## Te4O6Cl3F [P1]
rev-vdW-DF2 results
remark: doubtful: the cell and its end members may not have kept one structure
ΔE_mix vs. P-1 Te2O3F2 and P-1 Te2O3Cl2: 12.81 meV/atom